DFT results

Compound, Case, Theory, Defect formation enthalpy ΔH_f [eV]
Zr3TiS8, "neutral missing Zr atom in a sheet, supercell size: 36 atoms, reference: pure elements", MACE-MPA-0 (machine-learned potential), 5.77